CoPd in P4/mmm, +2% biaxial strain in the (001) plane by MACE-MPA-0 (machine-learned potential) -> energy relative to the unstrained cell 6.740 meV/atom, mean in-plane stress, positive in tension 3.884 GPa
LuVGe4 in F222 by GGA-PBEsol -> volume 16.6 Å³/atom
RbFe2Bi2 in I4/mmm, spin polarisation off by GGA-PBEsol -> density of states within about 0.4 eV of the Fermi level 1.310 states/eV per atom, energy relative to the ferromagnetic start 440.3 meV per Fe atom
Al3Ni in Pm-3m by GGA-PBE -> density 4.071 g/cm³, mean distance to the nearest neighbour 2.721 Å, lattice constant a 3.847 Å, mean distance from the Ni site to its 12 nearest neighbours 2.721 Å; vs measured: Al3Ni (Pnma): density = 4 g/cm³
cubic perovskite SrTiO3, (001) in-plane biaxial strain of +1% by SevenNet-l3i5+D3(BJ) (machine-learned potential) -> energy relative to the unstrained cell 2.597 meV/atom, mean in-plane stress, positive in tension 3.397 GPa
PtNi3Si4 in R3 by MACE-MPA-0 (machine-learned potential) -> volume 12.1 Å³/atom
Mg2HgSeTe2 in I-4m2, (001) in-plane biaxial strain of +2.4% by GGA-PBEsol -> computed smallest direct gap 0.725 eV
ScGe2SbS5, sheet by TPSS (remark: doubtful) -> electron affinity 5.59 eV